First-principles data

compound  space group  functional  remark  highest optical phonon frequency at Γ [cm^-1]
CaNbO3  #161  MACE-MPA-0 (machine-learned potential)  without LO-TO splitting  606
Ti3Ta2Ru4Co  P4mm  DFT (PBEsol)  without LO-TO splitting  338
Sr2Ag2Ga  C2/c  DFT (PBEsol)  without LO-TO splitting  149
Al2B3As3Sb2  Imm2  PET-MAD-S 1.6 (machine-learned potential)  without LO-TO splitting  623